With DFT-PBE, we obtain for a neutral molybdenum vacancy defect (VMo) (site 1 of 2) in molybdenum nitride MoN (space group P6$_{3}$/mmc) (32 atoms/cell) a mean outward shift of the defect site's first shell of neighbours of 0.037 Å and a largest shift of a host atom of 0.182 Å.

With DFT-PBE, we obtain for a neutral silicon vacancy defect (VSi) (next to 5 Ge, 3 Mo and 2 W) in WMoGe$_{2}$Si$_{2}$ (space group Cm) (36 atoms/cell) a mean outward shift of the defect site's first shell of neighbours of -0.028 Å and a largest shift of a host atom of 0.207 Å.

Calculations on a neutral Te vacancy (6-fold site) in Nb3Te4 (space group P63/m) (28-atom cell) with DFT (r2SCAN) yield a mean outward shift of the defect site's first shell of neighbours of 0.026 Å and a largest shift of a host atom of 0.082 Å.

With DFT-PBE, we obtain for a neutral Ti vacancy (site 3 of 3) in Ti3IrSi4 (space group Pmc21) (32-atom cell) a mean outward shift of the defect site's first shell of neighbours of -0.120 Å and a largest shift of a host atom of 0.193 Å.

Calculations on a neutral indium vacancy defect (VIn) (next to 6 As and 2 In) in indium gallium arsenide In$_{5}$GaAs$_{6}$ (space group Amm2) (24 atoms/cell) with DFT-PBEsol yield a mean outward shift of the defect site's first shell of neighbours of -0.094 Å and a largest shift of a host atom of 1.013 Å.

Calculations on a neutral silicon vacancy defect (VSi) (next to 1 Ge and 3 Si) in ordered Si$_{0.5}$Ge$_{0.5}$ (space group Ama2) (32 atoms/cell) with DFT (r2SCAN) (remark: doubtful: a label or description may not fit the structure that was computed) yield a mean outward shift of the defect site's first shell of neighbours of -0.590 Å and a largest shift of a host atom of 2.285 Å.

With DFT-PBEsol, we obtain for a neutral lead-on-tellurium antisite defect (PbTe) (site 1 of 2) in Pb$_{3}$Cd$_{2}$S$_{3}$Te$_{2}$ (space group Cm) (30 atoms/cell) a mean outward shift of the defect site's first shell of neighbours of 0.000 Å and a largest shift of a host atom of 0.310 Å.

With DFT (r2SCAN), we obtain for a neutral nitrogen vacancy defect (VN) (next to 4 Hf and 2 Ti) in ordered Hf$_{0.5}$Ti$_{0.5}$N (space group P4/mmm) (32 atoms/cell) a mean outward shift of the defect site's first shell of neighbours of 0.009 Å and a largest shift of a host atom of 0.013 Å.

Calculations on a neutral Te vacancy (site 2 of 2) in Mg6SeSTe4 (space group C2/m) (36-atom cell) with DFT-PBEsol yield a mean outward shift of the defect site's first shell of neighbours of -0.132 Å and a largest shift of a host atom of 0.474 Å.

With DFT-PBE, we obtain for a neutral germanium-on-magnesium antisite defect (GeMg) (site 1 of 2) in Mg$_{4}$GeSiO$_{8}$ (space group P3m1) (28 atoms/cell) a mean outward shift of the defect site's first shell of neighbours of 0.148 Å and a largest shift of a host atom of 0.199 Å.

With DFT-PBEsol, we obtain for a neutral gallium vacancy defect (VGa) (site 1 of 2) in ordered Ga$_{0.5}$Al$_{0.5}$N (space group P3m1) (32 atoms/cell) a mean outward shift of the defect site's first shell of neighbours of 0.180 Å and a largest shift of a host atom of 0.188 Å.

Calculations on a neutral Si vacancy (site 1 of 10) in Ge2Si5 (space group R3m) (42-atom cell) with DFT-PBEsol yield a mean outward shift of the defect site's first shell of neighbours of -0.375 Å and a largest shift of a host atom of 0.454 Å.

Calculations on a neutral sulfur vacancy defect (VS) (site 1 of 3) in ordered WSe$_{1.25}$S$_{0.75}$ (space group Cm) (24 atoms/cell) with PBE+D3(BJ) yield a mean outward shift of the defect site's first shell of neighbours of -0.058 Å and a largest shift of a host atom of 0.108 Å.

With DFT (r2SCAN), we obtain for a neutral Hf vacancy in HfReSi (space group P31m) (27-atom cell) a mean outward shift of the defect site's first shell of neighbours of -0.062 Å and a largest shift of a host atom of 0.186 Å.

Calculations on a neutral Cs vacancy in Cs2PtI6 (space group Fm-3m) (36-atom cell) with DFT-PBEsol yield a mean outward shift of the defect site's first shell of neighbours of 0.011 Å and a largest shift of a host atom of 0.020 Å.

With DFT (r2SCAN), we obtain for a neutral zinc-on-gold antisite defect (ZnAu) in B2 ZnAu (32 atoms/cell) a mean outward shift of the defect site's first shell of neighbours of 0.028 Å and a largest shift of a host atom of 0.087 Å.

Calculations on a neutral tin vacancy defect (VSn) (site 1 of 2) in CsRbPb$_{2}$Sn$_{2}$O$_{7}$ (space group P3) (26 atoms/cell) with DFT-PBEsol yield a mean outward shift of the defect site's first shell of neighbours of 0.308 Å and a largest shift of a host atom of 0.434 Å.

With PBE+D3(BJ), we obtain for a neutral tellurium vacancy defect (VTe) (next to 6 Bi) in ordered Bi$_{2}$S$_{1.5}$Te$_{1.5}$ (space group P1) (30 atoms/cell) a mean outward shift of the defect site's first shell of neighbours of -0.200 Å and a largest shift of a host atom of 0.416 Å.

With DFT-PBEsol, we obtain for a neutral germanium vacancy defect (VGe) (site 6 of 8) in Ge$_{4}$Si$_{3}$ (space group Cm) (42 atoms/cell) a mean outward shift of the defect site's first shell of neighbours of -0.595 Å and a largest shift of a host atom of 2.161 Å.

With rev-vdW-DF2, we obtain for a neutral tellurium vacancy defect (VTe) (next to 3 Ga) in Ge$_{2}$SbGaTe$_{5}$ (space group P3m1) (36 atoms/cell) a mean outward shift of the defect site's first shell of neighbours of 0.303 Å and a largest shift of a host atom of 0.305 Å.

With DFT-PBE, we obtain for a neutral germanium vacancy defect (VGe) (site 4 of 7) in ordered Ge$_{0.875}$Si$_{0.125}$ (space group P3m1) (32 atoms/cell) a mean outward shift of the defect site's first shell of neighbours of -0.184 Å and a largest shift of a host atom of 0.371 Å.

Calculations on a neutral silicon vacancy defect (VSi) in In$_{2}$Si$_{2}$O$_{7}$ (space group C2/m) (33 atoms/cell) with DFT-PBE yield a mean outward shift of the defect site's first shell of neighbours of 0.091 Å and a largest shift of a host atom of 0.459 Å.

With DFT-PBEsol, we obtain for a neutral nitrogen vacancy defect (VN) (site 1 of 8) in aluminum indium gallium nitride Al$_{2}$InGa$_{9}$N$_{12}$ (space group Cm) (24 atoms/cell) a mean outward shift of the defect site's first shell of neighbours of -0.064 Å and a largest shift of a host atom of 0.324 Å.

With PBE+D3(BJ), we obtain for a neutral molybdenum vacancy defect (VMo) in W$_{3}$MoS$_{7}$Se (space group P3m1) (48 atoms/cell) a mean outward shift of the defect site's first shell of neighbours of -0.009 Å and a largest shift of a host atom of 0.036 Å.